formula; symmetry; functional; computed TASK band gap indirectness (E_dir − E_g) [eV]
Rb2CaMgF6; Fm-3m, No. 225; TASK; 0.00